According to HSE06+D3(BJ), RnF3 (space group No. 14) has a calculated min. direct gap of 4.320 eV.
At the rev-vdW-DF2 level, PdHF6 (space group No. 12) (+1.5% biaxial strain in the (001) plane, other dimensions held) shows a strain-induced change in total energy of -0.532 meV/atom and a mean in-plane normal stress in the tension-positive convention of 0.541 GPa.
According to r2SCAN, rocksalt yttrium monosulfide (space group No. 225) has a bulk modulus B of 100 GPa. Measurements on it find a bulk modulus of 93 GPa.
According to optB88-vdW, K2CP2 (space group C2/m) (remark: without LO-TO splitting) has a highest phonon wavenumber at q = 0 (without LO–TO splitting) of 1275 cm^-1.
According to PBEsol, V6PdPt (space group Pm-3) (on the lattice of Ta6PdPt) has an electronic DOS in a window of about ±0.2 eV centered on the Fermi energy of 1.834 states/eV per atom.
At the r2SCAN+SOC level, YPd5Al4 (space group P4/mmm) (+0.75% uniaxial strain along [100]) shows a cell volume per atom of 15.5 Å^3/atom.
At the MACE-MPA-0 (machine-learned potential) level, TiAu2 (space group I4/mmm) (-1.5% biaxial strain in the (110) plane) shows a strain-induced change in total energy of 9.514 meV/atom and a mean in-plane normal stress in the tension-positive convention of -6.054 GPa.
At the PBEsol level, Pb2NaYS4 (space group No. 10) shows a cell volume per atom of 23.7 Å^3/atom.
At the SevenNet-l3i5 (machine-learned potential) level, strontium aluminum tantalate (space group No. 123) (started as P4/mmm (form 2)) shows a cell volume per atom of 12.4 Å^3/atom.
According to r2SCAN+SOC, FeNaH3 (space group No. 194) (spins parallel) has an electronic DOS in a window of about ±0.4 eV centered on the Fermi energy of 0.328 states/eV per atom, a maximum local spin moment of 2.074 μB and a maximum on-site orbital magnetic moment (absolute value) of 0.105 μB.
At the PBEsol+DMFT level, Co2Pt3Mo3 (space group No. 25) shows a calculated bandgap energy of 0.00 eV.
According to HSE06, In3Bi3Se7S (space group R3m) (+2.25% biaxial strain in the (11-20) plane) has an electronic DOS in a window of about ±0.4 eV centered on the Fermi energy of 0.212 states/eV per atom.
According to HSE06, Hf2AgCu3S4Se2 (space group No. 1) has a calculated min. direct gap of 1.808 eV.
According to LDA, BTO (space group No. 11) has a hole effective mass (harmonic mean over directions) of 1.740 m_0.
According to PBEsol, Bi2SnCaO8 (space group No. 65) has a bulk modulus B of 134 GPa.
According to r2SCAN+rVV10, NiOF3 (space group C2/m) (-1.6% uniaxial strain along [010]) has a maximum local spin moment of 2.045 μB and a uniaxial normal stress (compression negative) of -1.817 GPa.
At the PBEsol level, BaYLiS3 (space group P21/m) shows a cell volume per atom of 23.9 Å^3/atom.
At the HSE06 level, AgCuSi4Sb6 (space group No. 8) shows a calculated bandgap energy of 0.00 eV.
At the HSE06 level, Ni4LaCaAs4 (space group No. 123) (remark: without LO-TO splitting) shows a highest phonon wavenumber at q = 0 (without LO–TO splitting) of 242 cm^-1.
At the PBEsol level, LaSmRh4Si4 (space group Cmmm) (-0.5% biaxial strain in the (010) plane) shows a longest Rh bond length in the first coordination shell of 2.387 Å and a strain component in the direction normal to (010) of 0.450 %.
According to MACE-MPA-0 (machine-learned potential), IrHfSi (space group No. 189) has a bulk modulus B of 230 GPa.
According to PBEsol+DMFT, Ti2VCr2N5 (space group R3m) has a long-time d-shell moment in the paramagnet (maximum over sites) of 2.227 μB and a max. d-shell μ_inst of 2.642 μB.
According to WC, Co2TiSi2 (space group I4/mmm) (on the lattice of Co2HfSi2) has an electronic DOS in a window of about ±0.2 eV centered on the Fermi energy of 0.614 states/eV per atom.
At the PBEsol+DMFT level, CoAg (space group P3m1) shows a long-time d-shell moment in the paramagnet (maximum over sites) of 1.072 μB, a max. d-shell μ_inst of 1.705 μB and a mass enhancement m*/m of 2.795.